Calculated properties

orthorhombic MnFe2 in Cmme, no. 67, +2.4% biaxial (100) strain at constant perpendicular cell length by DFT (PBEsol) => DOS within ~0.2 eV of E_F 1.253 states/eV per atom, spin polarization P close to the Fermi level 49.17 %, maximum site-projected spin moment 2.268 Bohr magnetons, strain energy per atom 17.66 meV per atom, direction-averaged in-plane stress σ_ip (positive for tension) 10.45 GPa
orthorhombic CrGe2Se3 in Immm, no. 71 by DFT (PBEsol) => DOS within ~0.2 eV of E_F 0.268 states/eV per atom, spin polarization P close to the Fermi level 99.58 %, maximum site-projected spin moment 3.342 Bohr magnetons